{"compound": "orthorhombic TiBrClI2", "space_group": "Cmmm", "system": "m/n superlattice, m = 1, n = 1", "method": "HSE06+D3", "mean distance from Cl to its nearest neighbour [Å]": 2.238}